DFT results

With GFN1-xTB (tight binding), we obtain for ordered MoS₀.₅Se₁.₅ in P3m1, #156 (+2% biaxial strain parallel to (0001), zero out-of-plane strain) (remark: doubtful: it relaxed to a cell whose proportions differ from the given one's by over 8%) a calculated electronic band gap of 0.58 eV.
Calculations on ordered Sn₀.₅GeSi₁.₅N₄ in C2, #5 (biaxially strained by -1% in the (001) plane) with HSE06@PBE yield a calculated electronic band gap of 3.78 eV.
Calculations on CuSrOS in Pmmm, #47 with SevenNet-0 (machine-learned potential) yield a cell volume per atom of 17.7 A^3/atom.
Calculations on ordered SrHf₀.₅Ti₀.₅O₃ in P4/mmm, #123 (P4/mmm ordering, 67% unlike pairs) with PET-OMat-S (machine-learned potential) yield a cell volume per atom of 13.2 A^3/atom.